Relaxed structures from a DFT study of the reaction TaCl* → Ta* + Cl* on Si-terminated TaSi2(10-12) precovered with 5.2 Cl per nm²

They can include metastable forms and reference structures, such as a clean host or a free molecule. Learned potentials proposed many of the starting structures, and made any amorphous part.

A slab (Cl8Si60Ta27), relaxed in rev-vdW-DF2 with the first 45 atoms held:
95
Lattice="14.3049 0 0 -4.6427 10.6756 0 0 0 25" pbc="T T F"
Si 10.787 1.638 6
Si 6.519 2.264 6.038
Si -0.298 5.197 6
Si 9.74 5.822 6.038
Si 2.923 8.755 6
Si -1.344 9.381 6.038
Si 13.721 0.529 6.488
Si 2.636 4.087 6.488
Si 5.857 7.646 6.488
Ta 8.317 0.564 6.88
Si 4.068 1.101 6.86
Ta 11.538 4.123 6.88
Si 7.289 4.66 6.86
Ta 0.454 7.681 6.88
Si 10.509 8.218 6.86
Ta 0.257 3.004 7.31
Ta 3.478 6.563 7.31
Ta 6.698 10.121 7.31
Ta 1.67 0.107 7.74
Ta 4.891 3.665 7.74
Ta 8.112 7.224 7.74
Si 9.069 3.049 7.759
Si -2.015 6.607 7.759
Si 1.205 10.166 7.759
Si 12.182 1.921 8.132
Si 1.098 5.48 8.132
Si 4.319 9.038 8.132
Si 6.761 2.045 8.581
Si 2.493 2.671 8.62
Si 9.981 5.604 8.581
Si 5.714 6.229 8.62
Si -1.103 9.162 8.581
Si 8.935 9.788 8.62
Si 9.695 0.936 9.069
Si -1.389 4.494 9.069
Si 1.831 8.053 9.069
Si 0.042 1.508 9.442
Si 3.263 5.067 9.442
Si 6.483 8.625 9.442
Ta 4.291 0.971 9.461
Ta 7.512 4.53 9.461
Ta 10.733 8.088 9.461
Ta 10.536 3.411 9.891
Ta -0.548 6.97 9.891
Ta 2.672 10.528 9.891
Ta 11.947 0.526 10.322
Si 5.065 3.44 10.316
Ta 0.874 4.079 10.266
Si 8.278 7.007 10.322
Ta 4.08 7.634 10.277
Si -2.805 10.586 10.326
Si 8.191 2.316 10.695
Si 11.404 5.88 10.688
Si 0.313 9.441 10.693
Si 12.783 3.077 11.131
Si 1.688 6.635 11.128
Si 5.897 6.011 11.225
Si 9.113 9.549 11.239
Si 4.897 10.21 11.153
Si 2.648 2.443 11.316
Si 5.645 1.337 11.741
Si 8.897 4.914 11.761
Si -2.217 8.492 11.772
Ta 0.219 1.399 11.993
Ta 3.492 4.971 11.98
Ta 6.687 8.567 11.966
Si 10.43 1.876 12.179
Si -0.652 5.435 12.156
Si 2.517 9.019 12.158
Ta 3.344 0.213 12.431
Ta 6.542 3.804 12.399
Ta 9.769 7.34 12.417
Ta 7.892 0.842 12.807
Ta 11.189 4.386 12.806
Ta 0.078 7.998 12.843
Si 1.146 3.877 12.881
Si 4.3 7.399 12.905
Si 12.248 0.251 13.091
Si 7.392 6.384 13.118
Si -3.713 9.974 13.246
Si 4.219 2.771 13.28
Si 8.855 3.116 13.491
Si 1.864 6.307 13.535
Si -2.225 6.679 13.48
Si 4.913 9.725 13.559
Si 1.055 10.389 13.638
Si -1.06 3.024 13.763
Cl 6.573 5.137 14.731
Cl 9.689 8.573 14.738
Cl 2.457 0.092 14.857
Cl 9.993 4.003 15.131
Cl -1.146 7.595 15.134
Cl 11.824 0.447 15.211
Cl 3.993 2.904 15.372
Cl -0.478 3.07 15.801
